DFT results

crystal, symmetry, system, functional, substitutional energy [eV]
Sc4Rh7Ge6, #229, "Hf at the Sc position, 1 in every 8 substituted", r2SCAN, 0.38
Ti4Nb3VN8, #8, "Zr at the Ti position (site 3 of 4), 1 in every 12 substituted", r2SCAN, 0.28